Calculated properties

[HSE06 hybrid DFT] diffusion of the Ge interstitial or interstitialcy along the Σ19 (331)[1-10] symmetric tilt grain boundary in diamond-cubic Si, q = 0 e (remark: not checked against measurements): E_m along [1-10] = 0.43 eV, E_m along [11-6] = 2.07 eV, lowest activation energy for migration along the boundary minus that in the bulk = -0.25 eV, migration barrier in the easiest direction minus the bulk's, plus the segregation energy = -1.83 eV